When the 180° ferroelectric domain wall on (100) in tetragonal PbTi0.583Zr0.417O3 (one randomly generated configuration with 180 sites) is calculated with r²SCAN on r²SCAN+rVV10 geometries (remark: not checked against measurements), the wall energy is 142 mJ/m².